Computed values

* (001) pyrite-type iron ditelluride surface (Pa-3), 15.4 Å thick: vdW-DF3-opt2 ionization potential (IP) 4.86 eV
* tetragonal Be2Zn3SSe4 (I-4m2), phosphorus at the sulfur position (PS), 1 out of 5: r²SCAN computed widest DOS gap near the Fermi level EF 2.070 eV, computed gap between the highest occupied and lowest unoccupied levels 0.103 eV
* monoclinic KFeAgF6 (C2), neutral fluorine-site vacancy (VF) (site 3 of 3), supercell size: 27 atoms: TASK maximum spin magnetic moment on a single atom 4.355 Bohr magnetons
* orthorhombic CuAgIn2Sn2Se8 (Imm2): optB88-vdW (remark: doubtful: it includes the strain energy of another functional's geometry) mixing energy relative to CuInSnSe4 and AgInSnSe4 in the Imma structure 5.733 meV/atom
* orthorhombic TiNiSi (Pnma), neutral silicon-site vacancy (VSi), 24-atom supercell, referenced to the pure elements: r2SCAN+rVV10 formation energy E_f 3.94 eV
* orthorhombic OsFeP2 (Pmc21): r²SCAN Debye temperature derived from elastic moduli 505.5 K
* post-perovskite MgGeO3 (Cmcm), Mo substituting for Ge, 1 in 6: HISS (remark: doubtful: differences from other cells or methods may come from unequal k-meshes, smearings or other settings) maximum spin magnetic moment on a single atom 1.260 Bohr magnetons
* tetragonal TiIr4Al5 (P4/mmm): PBEsol B0 200 GPa